DFT results

1L-Mo0.75W0.25Se2/1L-PbI2 by r2SCAN+rVV10 with HSE06 band edges -> band offset CBM(top layer) − CBM(bottom layer) 0.498 eV
ZrS2 on WTeS by r2SCAN+rVV10 with HSE06 band edges -> band offset CBM(top layer) − CBM(bottom layer) -0.604 eV
ZrSSe on PdSe2 by r2SCAN+rVV10 with HSE06 band edges -> band offset CBM(top layer) − CBM(bottom layer) -1.14 eV
1L-ZrSSe/1L-BiBrTe by r2SCAN+rVV10 with HSE06 band edges -> band offset CBM(top layer) − CBM(bottom layer) -0.381 eV
1L-MoO3/1L-WSeS by r2SCAN+rVV10 with HSE06 band edges (remark: unreliable, as it has next to no gap) -> band offset CBM(top layer) − CBM(bottom layer) -1.76 eV